Calculated properties

With r²SCAN, we obtain for Al$_2$Pt (Fm$\bar{3}$m, no. 225) (CaF2-type, under uniaxial tensile stress along [221]) (remark: past the first instability in r2SCAN) a Pt-Al bond length (most elongated bond of this type) under a tensile strain of 12.5% of 2.732 Å, a Pt-Al bond length (most elongated bond of this type) under a tensile strain of 15% of 2.780 Å, a Pt-Al bond length (most elongated bond of this type) under a tensile strain of 17.5% of 2.833 Å, a Pt-Al bond length (most elongated bond of this type) under a tensile strain of 18.8% of 2.862 Å, a Pt-Al bond length (most elongated bond of this type) under a tensile strain of 20% of 2.890 Å and a Pt-Al bond length (most elongated bond of this type) under a tensile strain of 22.5% of 2.957 Å.